Calculated properties

Formula  Case  Theory  Remark  Core-level Hf 4f7/2 binding energy (from the vacuum level of the adsorbate-free surface, calibrated to one measured line) [eV]
hydroxylated monoclinic HfO2(-111), with 2.3 terminal OH and 2.3 bridging OH per nm²  surface Hf atom (bonded to 6 O, and to N of the adsorbate; 1.8 Å below the adsorbate-free surface's top heavy atom; one of 2 alike) beside the adsorbed product of the step O-H* + ZrCp(NMe2)3 → O-Zr(C5H5)(NMe2)2* + HNMe2, coverage 0.76 per nm²  r2SCAN ΔSCF on r2SCAN+rVV10 geometries  its lab check passed, but had no case like this; its calibration, in a metal, may not carry over; the product may have lower forms; less sure for a transition metal in a compound  21.33